DFT results

| Compound | Symmetry | System | Functional | Remark | Result |
|---|---|---|---|---|---|
| wurtzite GaN | - | Be-F pair (Be<sub>Ga</sub>–F<sub>i</sub>), charge -1, spin 1/2, about Cs symmetry, nucleus: Be with 1 F at 1.54 Å and 3 N at 1.80 to 1.82 Å, part of the defect, 3.12 Å from the atom with the most spin | HSE | - | isotropic ⁹Be hyperfine coupling a 0.67 MHz; axial ⁹Be hyperfine coupling b (A∥ = a + 2b) -0.49 MHz; quadrupole coupling eQVzz/h of ⁹Be 0.82 MHz; field-gradient asymmetry η 0.20; net spin on the atom (in its Voronoi cell) 0.000 electrons |
| CH<sub>3</sub>OH* dissociation to CH<sub>2</sub>OH* + H* on F/Ir(211) with 12.8 F atoms/nm² | - | surface cell area 1.09 nm² | r2SCAN+rVV10//rev-vdW-DF2 | not checked against measurements | reaction energy (each species adsorbed separately) 0.06 eV |
| Al1 Mo3 | Pm-3n | Li atom occupying a Mo lattice site, rich limits from the elemental reference phases or the onset of spontaneous vacancy formation, neglecting secondary compound phases | r²SCAN | not checked against measurements | solution energy (Mo-rich, Li from bulk Li) 1.88 eV; solution energy (Al-rich, Li from bulk Li) 1.54 eV |
| additional vanadium atom in the amorphous Ti<sub>42</sub>Si<sub>8</sub>N<sub>50</sub> matrix | - | largest-void insertion with ionic relaxation, mean of the per-site values | r²SCAN | a learned potential made the glass | Bader charge of V (at the easiest hop's saddle) 1.22 e; Bader volume of V (at the easiest hop's saddle) 11.7 Å³; magnetic moment of V (at the easiest hop's saddle) 1.90 μB; distance from V to its nearest atom (at the easiest hop's saddle) 2.00 Å |
| pristine Cu(110) after an uptake of 8.4 Cl atoms nm⁻² | - | recoil ejection of Cu from the surface, kick along the outward normal to the Cu atom, which has 7 Cu-Cu and 2 Cu-Cl bonds to the surface and lies 1.82 Å below the highest atom, 0.72 nm² cell at 0 K, one trajectory after a recoil of 6.24 eV, the departing fragment being the kicked atoms with any ligands that hung on them, less any that have broken away | r2SCAN molecular dynamics | - | rise of the departing fragment (at 13.57 fs) 0.58 Å; rise of the departing fragment (at 24.92 fs) 1.02 Å; rise of the departing fragment (at 39.51 fs) 1.56 Å; rise of the departing fragment (at 52.2 fs) 2.01 Å; rise of the departing fragment (at 68.5 fs) 2.54 Å; rise of the departing fragment (at 86.95 fs) 3.07 Å |
| gas-phase reaction of Mo(CO)₅ with GeH₄ giving the oxidative-addition product MoH(GeH₃)(CO)₅ | - | - | ωB97X-D3(BJ) | a species has a lower, rearranged form | Ge-H distance (broken bond, in the product) 4.08 Å; Ge-H Mayer bond order (broken bond, in the product) 0.00; Mo-Ge distance (new bond in the product) 2.65 Å; Mo-Ge Mayer bond order (new bond in the product) 0.70; Mo-H distance (new bond in the product) 1.73 Å; Mo-H Mayer bond order (new bond in the product) 0.67 |
| zinc-blende GaAs | F-43m | B-Cu pair (B<sub>Ga</sub>–Cu<sub>Ga</sub>), charge -1, Cs symmetry, local vibrational mode: the 3rd highest of 3 | HSE06 at r2SCAN's lattice | - | harmonic wavenumber (64-site cell, one k-point) 484 cm-1 |
| SiO<sub>2</sub> (amorphous, surface OH: 4.1 nm⁻²) | - | band of the symmetric C-H stretch of CH3 bonded to C (2 modes per cell) at the reacting site after the step O-H* + SiMe3(NEt2) → O-SiMe2(NEt2)* + CH4, cell area 1.5 nm² | GGA-PBEsol | one small patch, and a learned potential made the glass; the product may have lower forms | mean length of the stretching bonds 1.103 Å |
| bare Mo(110) | - | F atom (bonded to C, and to Mo of the surface; one of 2 alike) of intact adsorbed CF3, coverage 0.89 per nm² | r2SCAN on r2SCAN+rVV10 geometries | - | Bader charge of F (ground state) -0.67 e; Bader charge of F (with the core hole, counting its charge) -0.01 e; adsorbate's gain of Bader electrons with the core hole (which overstates the charge transfer) 0.44 |
| SiO<sub>2</sub> on InGaZnO<sub>4</sub> (both amorphous) | - | O atom (bonded to 1 H at 0.97 Å, 1 Zn at 2.11 Å and 2 In at 2.20 to 2.42 Å; bonded to the added H; 2.0 Å into the amorphous InGaZnO4 from the interface) at an O vacancy with added H and F (charge +2; 2.9 Å into the amorphous InGaZnO4 from the interface) in a stack | r2SCAN ΔSCF on HSE06 geometries | atoms' shifts narrowly missed their lab check; one small model of the interface; includes a wider rearrangement of the stack | core-level O 1s binding-energy shift (relative to the mean line inside the amorphous InGaZnO4 without the defect) 1.60 eV |
| the gas-phase ion-pair formation e⁻ + IrCp(vtms)(CO) → IrCp(vtms)⁻ (rearranged) + CO⁺ + e⁻ | - | vtms: vinyltrimethylsilane | PBE0-D3(BJ)//ωB97X-D3(BJ) | not checked against measurements | thermochemical threshold energy at 0 K 15.53 eV |
| (10-10) surface of fluorinated wurtzite-type ZnO, 11.9 F atoms/nm² | - | reaction Zn(acnac)2* → Zn vacancy + Zn(acnac)2(g) (acnac = 4-iminopent-2-en-2-olate) at a top Zn atom (originally bonded to 4 F and 1 O), 1.34 nm² surface cell | rev-vdW-DF2//r2SCAN+rVV10 | not checked against measurements; the surface is metastable, as it has a lower form | desorption energy of the etch product 2.56 eV |
| •Si≡Si3 defect near the HfO<sub>2</sub>/Si(001) interface | - | 0.6 Å into the Si from interface 1, the upper (001) face of Si against HfO2, total charge -1, reaction: Si-H + H in a bond of the channel → bare Si + H2 | r2SCAN + harmonic transition-state theory | one path at one site in one model; the products have a lower arrangement; only H's modes are counted; no tunnelling; the same calculation in HSE06 missed its lab check | kinetic isotope effect on the reverse rate, hydrogen over deuterium (at 125 °C) 3.6; kinetic isotope effect on the reverse rate, hydrogen over deuterium (at 400 °C) 2.6 |
| Pca2₁ Hf<sub>0.5</sub>Zr<sub>0.5</sub>O<sub>2</sub> with 12.5% Y on cation sites, compensated by vacancies on 3.12% of O sites | - | polar-phase (111) in-plane lattice, ε<sub>∥</sub> = 0%, this phase in its lowest-energy epitaxial orientation, single quasirandom Hf<sub>14</sub>Zr<sub>14</sub>Y<sub>4</sub>O<sub>62</sub> supercell | DFT-LDA | not checked against measurements | calculated band gap (counting any defect levels) 3.74 eV |
| a-Ga-Zn-O (cation ratio Ga:Zn = 2:1) | - | O atom (bonded to 2 Ga and 1 Zn at 1.81 to 1.98 Å), no defects, quench #4 | HSE06 on r2SCAN geometries | such values missed their lab check; a learned potential made the glass | quadrupole coupling C_Q of ¹⁷O 5.31 MHz |
| clean m-HfO<sub>2</sub>(-111) | - | C atom (in CH3S; bonded to 3 H and S) of reacted MeSH (split into CH3S (on Hf) and H (on O)), coverage 0.76 × 10¹⁴ cm⁻² | r2SCAN ΔSCF on r2SCAN+rVV10 geometries | its lab check passed, but had no case like this; other products may be lower | core-level C 1s binding energy (from the vacuum level of the adsorbate-free surface, calibrated to one measured line) 290.15 eV |